Calculated properties

Crystal  Method  Result
monolayer ZrSeS stacked on monolayer PtSSe  r²SCAN+rVV10 with HSE06 band edges  conduction band offset E_c(ZrSeS) − E_c(PtSSe) -0.941 eV
monolayer WTeS stacked on monolayer Mo₀.₂₅W₀.₇₅Te₂  r²SCAN+rVV10 with HSE06 band edges  conduction band offset E_c(WTeS) − E_c(Mo₀.₂₅W₀.₇₅Te₂) -0.692 eV